Computed values

According to HISS, a Cu-on-Hf substitution in ordered Hf0.5Zr0.5O2 (Pc) (spin-polarized, total moment 3 μB at charge state 0 and 2 μB at charge state -1) (remark: the same atoms are lower as another defect; the spin is unsure; a lower electronic state was found; the host also self-traps holes; such values missed their lab check) has a vertical emission energy if radiative (hole capture at charge -1) of 0.26 eV and a vertical photoionization energy (hole release from charge 0) of 2.85 eV.
According to r2SCAN+rVV10, a C atom (bonded to 3 C and Te; one of 2 alike) of gaseous bis(tert-butyl)tellurium (Te(tBu)2) (isolated gas-phase molecule) has a shortest bond length C-C of 1.52 Å, a longest bond length C-C of 1.53 Å and a bond length C-Te of 2.21 Å.
According to rev-vdW-DF2//r2SCAN+rVV10, the reaction SiH2Cl2(g) → SiH2Cl* + Cl* (dissociative adsorption) at the two atoms of one dimer (bare Si and bare Si) on otherwise H-covered Si(001)-2×1, with one P atom just under the site (2.36 nm² cell) (remark: not checked against measurements) has an adsorption energy before reaction (negative if bound) of -0.33 eV and a reaction energy (from the separated reactants to the product) of -1.42 eV.
According to HSE06, substitutional Au adjacent to the C interstitial in c-Si (charge 0, spin 3/2, about Cs symmetry, nucleus: Si with 1 C at 1.83 Å, 3 Si at 2.32 to 2.50 Å and 1 Au at 2.48 Å, 1.83 Å from the atom with the most spin) (remark: a state with opposed spins is lower; the ground state is unsure; the isotropic part lacks core polarization) has a principal ²⁹Si hyperfine value (smallest in size) of 2.99 MHz, a principal ²⁹Si hyperfine value (middle in size) of 20.4 MHz and a principal ²⁹Si hyperfine value (largest in size) of 20.6 MHz.